DFT results

Q: What does r2SCAN+rVV10 give for the reaction S-H* + InMe3 → S-InMe2* + CH4 (first ligand exchange) on Ge(100)-(2×1) with SH-Ge-Ge-H dimers, all oriented the same way along the row (A = 1.28 nm² per surface cell)?
A: The H-C distance at the transition state (a bond that the reaction forms) is 1.63 Å, the In-S distance at the transition state (a bond that the reaction forms) is 2.81 Å, the S-H distance at the transition state (a bond that the reaction breaks) is 1.53 Å, the In-C distance at the transition state (a bond that the reaction breaks) is 2.35 Å and the lower bound on the transition state's imaginary frequency is 757 cm-1.